WPt6Ga (P4/mmm) was studied in MS2, where its density of states within about 0.2 eV of the Fermi level equals 0.699 states/eV per atom. AuAl8 (I4/mmm) was studied in SG4, where its density of states within about 0.2 eV of the Fermi level equals 0.333 states/eV per atom. Within PBEsol, a freestanding sheet of TiSn3Se8 (uniaxial strain of +1.5% in the sheet plane, transverse to the shortest primitive vector, no Poisson relaxation) is found to have a density of states within about 0.2 eV of the Fermi level of 0.173 states/eV per atom, an energy relative to the unstrained cell of 1.633 meV/atom and a uniaxial stress, positive in tension of 0.841 N/m. Within vdW-DF, TiCo (Pm-3m) (under uniaxial strain of -3.6% in the [111] direction) is found to have a density of states within about 0.2 eV of the Fermi level of 1.161 states/eV per atom, a mean Fermi velocity of 3.014 10⁵ m/s, a spin polarisation near the Fermi level of 16.52 %, an energy relative to the unstrained cell of 10.35 meV/atom and a uniaxial stress, positive in tension of -6.729 GPa. Ti2AuNiCu2In2 (P-4m2) (at the lattice parameters of Zr2AuNiCu2In2) was studied in BLYP, where its density of states within about 0.2 eV of the Fermi level equals 0.388 states/eV per atom. Gd2B3C2 (Cmmm) (under uniaxial strain of +0.75% in the [001] direction) was studied in HSE06, where its density of states within about 0.2 eV of the Fermi level equals 0.215 states/eV per atom, its spin polarisation near the Fermi level equals 13.29 % and its largest spin moment on one atom equals 7.062 μB. Co2C (P-31m) was studied in PBEsol, where its density of states within about 0.2 eV of the Fermi level equals 1.127 states/eV per atom. Within r2SCAN-L, TaRhCoPt (Pmmm) (under uniaxial strain of +1% in the [001] direction) is found to have a density of states within about 0.2 eV of the Fermi level of 0.329 states/eV per atom, a mean Fermi velocity of 3.918 10⁵ m/s, a spin polarisation near the Fermi level of -67.05 % and a largest spin moment on one atom of 0.924 μB. PrVOSe2 (C2/m) (-1.5% (001) biaxial strain) was studied in PBEsol, where its density of states within about 0.2 eV of the Fermi level equals 1.757 states/eV per atom, its spin polarisation near the Fermi level equals 97.31 %, its largest spin moment on one atom equals 1.890 μB, its energy relative to the unstrained cell equals 5.257 meV/atom and its mean in-plane stress, positive in tension equals -3.093 GPa. Within r2SCAN, LaCoGe (P4/nmm) (-2.25% biaxial strain in the (001) plane, other dimensions held) (remark: doubtful: it relaxed to a cell whose proportions differ from the given one's by over 8%) is found to have a density of states within about 0.2 eV of the Fermi level of 0.780 states/eV per atom, a spin polarisation near the Fermi level of -21.70 %, a largest spin moment on one atom of 1.155 μB, an energy relative to the unstrained cell of 9.400 meV/atom and a mean in-plane stress, positive in tension of -2.661 GPa. Within HSE06, Ce2Pt4ZnSn3 (P-4m2) is found to have a density of states within about 0.2 eV of the Fermi level of 0.401 states/eV per atom, a spin polarisation near the Fermi level of -1.25 % and a largest spin moment on one atom of 0.994 μB. YCu4Al2 (I4/mmm) (-3.6% (001) biaxial strain) was studied in rSCAN, where its density of states within about 0.2 eV of the Fermi level equals 0.360 states/eV per atom. UCoAl (P-62m) (+1.5% biaxial strain in the (0001) plane) was studied in r2SCAN (remark: doubtful), where its density of states within about 0.2 eV of the Fermi level equals 0.739 states/eV per atom and its spin polarisation near the Fermi level equals 6.33 %. Within PBEsol, Zr2V2B3 (C2/m) (+2% (010) biaxial strain) is found to have a density of states within about 0.2 eV of the Fermi level of 0.717 states/eV per atom, an energy relative to the unstrained cell of 8.640 meV/atom and a mean in-plane stress, positive in tension of 5.027 GPa. Ba2Pd3SiZn4 (C222) was studied in HSE06, where its density of states within about 0.2 eV of the Fermi level equals 0.299 states/eV per atom. Within PBEsol, copper (Fm-3m) (uniaxial ε_[001] = +3%, ε⊥ = 0) is found to have a density of states within about 0.2 eV of the Fermi level of 0.304 states/eV per atom, a mean Fermi velocity of 10.83 10⁵ m/s, an energy relative to the unstrained cell of 6.162 meV/atom and a uniaxial stress, positive in tension of 5.729 GPa.